Calculated properties

- antiferrodistortive strontium titanium trioxide, Pt substitutional on Ti, charge +1, spin 1/2, about C1 symmetry, nucleus: O with 1 Pt at 1.95 Å, 1 Ti at 2.01 Å and 2 Sr at 2.65 to 2.69 Å, 1.95 Å from the atom with the most spin: HSE06 hybrid DFT (remark: some of the distortion may be the host's own) isotropic ¹⁷O hyperfine coupling a -6.04 MHz, axial ¹⁷O hyperfine coupling b (A∥ = a + 2b) -15.0 MHz, quadrupole coupling eQVzz/h of ¹⁷O -6.96 MHz, field-gradient asymmetry η 0.39, net spin on the atom (in its Voronoi cell) 0.089 electrons, net s spin on the atom (in its PAW sphere) 0.001 electrons
- fluorinated rutile SnO2(110), with 9.3 F per nm², reaction Sn* + 4 F* + 2 Ga(NMe2)3(g) → Sn vacancy + SnF2(NMe2)2(g) + 2 GaF(NMe2)2(g) at a top Sn atom (originally bonded to 5 O and 1 F), 1.29 nm² cell: ωB97M-V//r2SCAN+rVV10 (remark: r2SCAN+rVV10 missed its lab check on which materials etch; sensitive to the slab's thickness) overall reaction energy per atom removed 5.32 eV
- Cr transport along the coincidence interface of Cu(111) with β-Si3N4(0001), matched at 9:1 surface cells, rotated by 0°, Si3N4 strained by -0.3% and -0.3%: GGA-PBEsol (remark: the same calculation in r2SCAN missed its lab check; an idealized interface) activation energy including any defect formation (along [-101]) 1.96 eV, activation energy including any defect formation (along [1-21]) 1.96 eV, activation energy in the easiest direction minus the bulk's -0.07 eV, activation energy in the easiest direction minus the bulk's, plus the segregation energy -0.64 eV
- Zn2SnO4 (P4122) with Ti replacing 12.5% of the Zn atoms, i.e. 3.1×10²¹ Ti atoms per cm³, periodic array of neutral dopants, site beside 6 O, at the undoped r2SCAN lattice, no spin-orbit coupling: r2SCAN meta-GGA (remark: the same calculation in HSE06 missed its lab check) optical effective mass along c (undoped host with as many electrons in rigid bands) 0.580 m_e, optical effective mass perpendicular to c (undoped host with as many electrons in rigid bands) 0.596 m_e
- cubic yttrium sesquioxide (space group Ia-3), oxygen–yttrium divacancy, charge 0, spin 1/2, on the Y site with 6 O at a mean 2.28 Å, about C1 symmetry, nucleus: O with 3 Y at 2.14 to 2.19 Å, 3.27 Å from the atom with the most spin: PBEsol on HSE06 geometries (remark: this charge is never the stable one) isotropic ¹⁷O hyperfine coupling a -3.19 MHz, axial ¹⁷O hyperfine coupling b (A∥ = a + 2b) -8.08 MHz, quadrupole coupling eQVzz/h of ¹⁷O -1.93 MHz, net spin on the atom (in its Voronoi cell) 0.056 electrons
- amorphous In-Ga-O with In:Ga = 1:5, Ga atom (with a share of the trapped electrons; neighbours O at 1.95, 1.96, 1.97 and 2.01 Å; nearest metal Ga at 2.50 Å; 1.85 Å from the defect) at an O vacancy (charge 0; the missing O was bonded to 4 Ga; nearest metals Ga at 1.9 Å, Ga at 1.9 Å, Ga at 2.4 Å, Ga at 2.8 Å and Ga at 3.1 Å): r2SCAN meta-GGA (remark: not checked against measurements; a learned potential made the glass; includes a lasting rearrangement of the glass; with the core hole its sign may differ) initial-state Ga 1s binding-energy shift (relative to its element's mean in the defect-free film) -0.35 eV, initial-state Ga 1s binding-energy shift (relative to the same atom without the defect) -0.26 eV
- atomic N adsorbed on bare anatase TiO2(001), coverage 0.78 per nm²: r2SCAN+rVV10 (remark: the real surface's reconstruction is left out; the surface is metastable, as it has a lower form; a bond of the surface opens) net Bader charge on the adsorbate -0.32 e, vacuum level shift on adsorption 0.17 eV, magnitude of the adsorbate's Hirshfeld spin moment 0.49 μB
- Y solute at the bcc Mo Σ5 (001) twist grain boundary, one solute atom per 0.99 nm²: GGA-PBEsol (remark: the same calculation in r2SCAN missed its lab check) segregation energy from a substitutional site in bulk Mo (negative if bound) (most stable site) -1.08 eV
- c-elemental silicon, Au at a substitutional site adjacent to Se at a substitutional site, charge 0, spin 1/2, about Cs symmetry, nucleus: Si with 4 Si at 2.35 to 2.36 Å, 5.82 Å from the atom with the most spin, mean of 2 alike: r2SCAN on HSE06 geometries (remark: sensitive to the k-mesh; the isotropic part lacks core polarization) isotropic ²⁹Si hyperfine coupling a -11.8 MHz, axial ²⁹Si hyperfine coupling b (A∥ = a + 2b) -2.08 MHz
- the gas-phase dissociative ionization e⁻ + Cr(CO)4(N2) → Cr(CO)4 + N2⁺ + 2 e⁻: PBE0-D3(BJ)//ωB97X-D3(BJ) thermochemical threshold energy at 0 K 16.69 eV
- hydroxylated (-111)-oriented monoclinic HfO2 surface with 2.3 × 10¹⁴ terminal and 2.3 × 10¹⁴ bridging OH per cm², band of the Hf-O stretch of O bonded to two Hf and Ru (mixed with the skeletal bend at Hf bonded to six O; one mode per cell) at the reacting site after the step O-H* + Ru(EtCp)(dmpd) → O-Ru(EtCp)* + Hdmpd (dmpd = 2,4-dimethylpentadienyl), 1.3 nm² cell: GGA-PBEsol (remark: the product may have lower forms) mean length of the stretching bonds 2.002 Å
- gas-phase reaction Mg(Me-amd)2 + H2O → Mg(OH)(Me-amd) + HMe-amd, Me-amd: N,N'-dimethylacetamidinato: ωB97M-V//PBE0-D3(BJ) (remark: not checked against measurements) Gibbs energy of reaction at 298 K and 1 bar 30 kJ/mol, Gibbs energy of reaction at 500 K and 1 bar 16 kJ/mol, Gibbs energy of reaction at 700 K and 1 bar 2 kJ/mol
- gaseous SeBr2, name: selenium dibromide: binary-encounter-Bethe (BEB) theory on G0W0 levels//ωB97X-D3(BJ) (remark: not checked against measurements) total electron-impact ionization cross section at 10 eV 0.216 Å², total electron-impact ionization cross section at 12 eV 0.987 Å², total electron-impact ionization cross section at 15 eV 3.19 Å², total electron-impact ionization cross section at 20 eV 6.54 Å², total electron-impact ionization cross section at 30 eV 10.4 Å², total electron-impact ionization cross section at 50 eV 12.9 Å²
- 2H-WS2 (space group P63/mmc), N on S's site next to interstitial H, 2H polytype, at the measured lattice, charge 0, C3v symmetry, local vibrational mode: the 3rd highest of 4: r2SCAN meta-GGA isotope shift of the harmonic wavenumber (D in place of the defect's H) -19.6 cm-1, harmonic H/D wavenumber ratio (D in place of the defect's H) 1.032, isotope shift of the harmonic wavenumber (¹⁵N in place of ¹⁴N at the defect's N) -18.4 cm-1
- wurtzite-structure AlN with an overall cation-site Y fraction of 8.33% and the dopants filling adjacent cation layers along c in turn, stress-free, Al44Y4N48 cell: HSE06 on r2SCAN+rVV10 geometries (remark: this method missed its lab check) calculated band gap (counting any defect levels) 4.56 eV
- (101) surface of α-cristobalite SiO2 with a single-silanol density of 4.9 nm⁻², O atom (in C10H10LaO3; bonded to O and C; one of 2 alike) of the adsorbed product of the step O-La(C5H5)2* + O3 → O-La(C5H5)(C5H5O3)* (earlier: LaCp3 binds at O-H and loses Cp as CpH), coverage 0.61 per nm²: r2SCAN ΔSCF on r2SCAN+rVV10 geometries (remark: its lab check passed, but had no case like this; the product may have lower forms; less sure, as electrons probably drifted into a level that the hole pulls down) core-level O 1s binding energy (from the vacuum level of the adsorbate-free surface, calibrated to one measured line) 538.47 eV, core-level O 1s binding-energy shift (relative to the substrate's own line) 0.50 eV, final-state (screening) part of the O 1s shift (relative to the substrate's own line) -0.60 eV